Computed values

* gas-phase dissociative electron attachment e⁻ + BeMe2 → BeMe⁻ + CH3: B2GP-PLYP-D3(BJ)//ωB97X-D3(BJ) (remark: not checked against measurements) thermochemical threshold Eth(0 K) 3.41 eV
* C out-diffusion at the Rh(110) surface, 1.6 C atoms/nm², from the lowest-energy site at a depth of 2.15–4.3 Å to the lowest-energy site within 2.15 Å below the surface: r²SCAN+rVV10 on rescaled rev-vdW-DF2 geometries overall barrier height excluding zero-point energy 1.58 eV
* Gd-substituted wurtzite GaN (33.3% cation-site substitution), zero pressure, one Ga32Gd16N48 SQS: r²SCAN+rVV10 average QTAIM atomic charge of Ga 1.61 e, average QTAIM atomic charge of Gd 1.88 e, average QTAIM atomic charge of N -1.70 e
* monoclinic ZrO2 in P21/c, Ge on Zr's site next to N on O's site, charge -1, at a 4-fold site of O, C1 symmetry, atom: the defect's N, with 1 Ge, 3 Zr and 3 O as neighbours: PBEsol at r²SCAN's lattice ωE (stiffest axis, all other atoms clamped) 636 cm-1
* wurtzite AlN in P63mc, Cl on N's site, charge +2, no free-carrier scattering, 1e20 defects/cm³, averaged over directions: r²SCAN + T-matrix and Boltzmann transport (remark: this method missed its lab check on dopants that give free carriers; the defect's scattering is probably a little low) lattice thermal conductivity κL at 300 K for a boundary mean free path of 20 nm 26.7 W/m·K, lattice thermal conductivity κL at 300 K for a boundary mean free path of 100 nm 53.5 W/m·K, lattice thermal conductivity κL at 300 K for a boundary mean free path of 1000 nm 96.4 W/m·K
* amorphous InGaZnO4 with one O atom replaced by Cl, O site, original bond lengths 1.83 Å (Ga) and 2.11, 2.18, 2.27 Å (In), Fermi energy at the CBM, relative to ½Cl2 and ½O2: HSE06 hybrid DFT (remark: a learned potential made the glass; not checked against measurements; one site in one model; a lower form of another sort isn't counted) defect formation energy E^f[X^q] for q = +1 3.02 eV
* gas-phase ion-pair formation e⁻ + W(O)Me2 → W(O)Me⁺ + CH3⁻ + e⁻: CCSD(T)//ωB97X-D3(BJ) (remark: not checked against measurements; a ground state's spin is unsure) thermochemical threshold Eth(0 K) 10.65 eV
* atomic C adlayer on Si-terminated tetragonal MoSi2(112), periodic surface cell of 1.24 square nanometres: rev-vdW-DF2 (remark: the surface itself rearranges; at best metastable in rev-vdW-DF2) work function Φ at 8.1 nm⁻² 4.79 eV, Δq_Bader per adsorbate (mean, negative for electron gain) at 8.1 nm⁻² -2.12 e